{"compound": "diffusion of the Si vacancy along the coincidence interface of tetragonal MoSi2(110) with β-Si3N4(0001)", "system": "3:1 lattice match, 29.9° rotation, strains of 3.1% and 2.8% in Si3N4", "method": "GGA-PBEsol", "remark": "the same calculation in r2SCAN missed its lab check; an idealized interface", "migration barrier in the easiest direction minus the bulk's, plus the segregation energy [eV]": 0.40}
{"compound": "diffusion of the Si self-interstitial along the coincidence interface of tetragonal WSi2(110) with Ta-terminated WC-type TaN(0001)", "system": "4:9 lattice match, 0.2° rotation, strains of 3.1% and 2.3% in TaN", "method": "GGA-PBEsol", "remark": "the same calculation in r2SCAN missed its lab check; an idealized interface", "migration barrier in the easiest direction minus the bulk's, plus the segregation energy [eV]": -2.21}
{"compound": "diffusion of the pair of substitutional S and a vacancy on Si sites along the coincidence interface of tetragonal MoSi2(110) with two sheets of graphene", "system": "surface cell ratio 4:13, relative rotation 13.9°, residual graphene strain 2.1% / 1.8%", "method": "r2SCAN+rVV10", "remark": "the same calculation in r2SCAN missed its lab check; an idealized interface; may be too low, as the bulk's cell is small", "migration barrier in the easiest direction minus the bulk's, plus the segregation energy [eV]": -2.34}